Computed values

compound  symmetry  theory  effective mass of electrons [mₑ]
CaCrO4 (calcium chromium oxide)  Cmcm, #63  r2SCAN  1.60
C16H16  P-4n2, #118  r2SCAN+rVV10  1.30
Ba3RhB3O9  R-3, #148  r2SCAN  5.60
Rb2PaU2S6 (rubidium protactinium uranium sulfide)  C2/m, #12  r2SCAN+rVV10  0.80
GaInZnTe2Se2  C2, #5  r2SCAN+rVV10  0.22
Li3MnSiO4(CO3)  P21/m  r2SCAN+U  7.20
URb2Se3S  Immm, #71  r2SCAN+rVV10  2.40
Tl5AsS4Cl2  Amm2, #38  r2SCAN+rVV10  0.41